PBEsol run on ordered BaZr0.5Ti0.5O3 (space group P4/mmm, #123) finished: energy of mixing from BaTiO3 and BaZrO3 in the Pm-3m structure = 9.139 meV/atom